DFT results

crystal  space group  functional  formation enthalpy [eV atom⁻¹]
AsSbSc<sub>2</sub>  R-3m  r2SCAN+rVV10  -1.35